DFT results

monoclinic Mg2Sb2Se3SI2 (Cm, #8); r²SCAN; average high-frequency dielectric constant: 7.656; direction-averaged n(0): 2.767
As4O2SeS3 (P1); LDA (remark: doubtful: it includes the strain energy of another functional's geometry); energy of mixing ΔE_mix (reference states: As2OS2 and As2OSe2, both in space group P1): 6.279 meV per atom
orthorhombic Al4InP3Se3 (Pmm2, #25); GGA-PBEsol (remark: doubtful); ε(0): 10.3
LuAlCl6 (C2); HSE06+D3; cell parameter a: 6.372 Å; lattice constant b: 11.04 Å; unit-cell edge length c: 6.412 Å; crystallographic density D_x: 3.235 g/cm3; mean nearest-neighbor separation: 2.364 Å; conventional unit-cell parameter β: 109.3 °
orthorhombic Mg2Cd2HgTe5 (Imm2, #44), +1.6% biaxial (100) strain at constant perpendicular cell length; ωB97X (remark: doubtful: the k-mesh, or the interpolation on it, may be too coarse); theoretical lowest direct band-gap energy E_dir: 6.139 eV
Ga6PAs5 (C222); GGA-PBEsol; CBM effective mass: 0.04 mₑ
Cd2SeS (P3m1), 4 + 4 superlattice; HSE06; theoretical band gap: 1.60 eV
monoclinic SrCa3Pt4Ga2 (C2, #5); r2SCAN+SOC; theoretical band gap: 0.00 eV
tetragonal Cs3RbTe2 (P-4m2, #115), (001)-plane biaxial strain: -0.75%; DD-RSH-CAM+SOC; theoretical lowest direct band-gap energy E_dir: 3.490 eV
monoclinic Sn3Si6C (Cm, #8); TASK; CBM effective mass: 0.26 mₑ
monoclinic stannous chloride (C2/m, #12), (100)-plane biaxial strain: +2.4%; TASK; theoretical lowest direct band-gap energy E_dir: 3.647 eV [expt.: unstrained SnCl2 (Pnma): band gap = 3.9 eV]
In3GaAl2Sb6 (P-4m2); r²SCAN; cell volume per atom: 32.1 Å³ per atom